When Al3In9S14 in Pm is calculated with PBEsol, the formation energy is -0.63 eV per atom. We ran PET-OMat-S (machine-learned potential) on GaAl<sub>3</sub>As<sub>4</sub> in Amm2 and found that its formation energy is -0.44 eV per atom. We ran rSCAN on Ti<sub>2</sub>SiGe in P-6m2 (remark: doubtful: it includes the strain energy of another functional's geometry) and found that its formation energy is -0.45 eV per atom. We ran rVV10 on NbMoS<sub>2</sub>Se<sub>2</sub> in Pm and found that its formation energy is -0.87 eV per atom. When Sr<sub>3</sub>SnHf<sub>2</sub>O<sub>9</sub> in Cmmm is calculated with PBEsol, the formation energy is -3.10 eV per atom. When TaNbMo2As8 in Cm is calculated with SCAN (remark: doubtful: it includes the strain energy of another functional's geometry), the formation energy is -0.40 eV per atom. When a freestanding sheet of Zn<sub>2</sub>PBr in P3m1 (1L) is calculated with LDA (remark: doubtful: it includes the strain energy of another functional's geometry), the formation energy is -0.38 eV per atom. When LuTiB<sub>2</sub>O<sub>6</sub> in R-3 is calculated with SevenNet-l3i5 (machine-learned potential), the formation energy is -2.87 eV per atom. We ran r²SCAN on CrWCN in Pmm2 and found that its formation energy is -0.23 eV per atom. When a freestanding sheet of W<sub>3</sub>MoS<sub>6</sub>Se<sub>2</sub> in Cm (1L) is calculated with SevenNet-l3i5+D3(BJ) (machine-learned potential), the formation energy is -0.78 eV per atom. When LaSc2S3 in Immm is calculated with SevenNet-l3i5 (machine-learned potential), the formation energy is -1.95 eV per atom. We ran SevenNet-0 (machine-learned potential) on TiGeO4 in I41/a and found that its formation energy is -2.26 eV per atom. We ran optB86b-vdW on Zn<sub>5</sub>S<sub>4</sub>Te in I-4m2 (remark: doubtful: it includes the strain energy of another functional's geometry) and found that its formation energy is -0.77 eV per atom. When Ti3AlN4 in P3m1 is calculated with PET-OMAD-S (machine-learned potential), the formation energy is -1.48 eV per atom. We ran LDA on a freestanding sheet of WMoS<sub>2</sub>Se<sub>2</sub> in Pm (1L) (remark: doubtful: it includes the strain energy of another functional's geometry) and found that its formation energy is -0.83 eV per atom. We ran PBE on HfTiGe<sub>2</sub>Si<sub>2</sub> in C2 and found that its formation energy is -0.44 eV per atom. When Fe<sub>3</sub>Co<sub>2</sub>Al in P4/mmm is calculated with PBEsol, the formation energy is -0.10 eV per atom. When CoCu<sub>2</sub> in P-3m1 is calculated with PBEsol, the formation energy is 0.10 eV per atom. We ran MACE-MPA-0 (machine-learned potential) on TiSn<sub>2</sub>SiO<sub>8</sub> in C2/m and found that its formation energy is -2.32 eV per atom. When K<sub>2</sub>Na<sub>2</sub>AsCl in Pmn2<sub>1</sub> is calculated with PET-OMat-S (machine-learned potential), the formation energy is -0.87 eV per atom. We ran SevenNet-l3i5 (machine-learned potential) on a freestanding sheet of SnCuO<sub>2</sub> in P4mm (1L) (remark: doubtful: it includes the strain energy of another functional's geometry) and found that its formation energy is -0.83 eV per atom. We ran PBE+D3(BJ) on BiGaCS in R3m and found that its formation energy is 0.17 eV per atom. Experiment gives PbS (Fm-3m) a formation enthalpy of -0.509 eV/atom (cubic, 298 K). We ran r²SCAN on galena (lead sulphide) in Fm-3m (remark: doubtful: it includes the strain energy of another functional's geometry) and found that its formation energy is -0.68 eV per atom. We ran PBE on Co<sub>3</sub>NiCu in Imm2 and found that its formation energy is 0.06 eV per atom.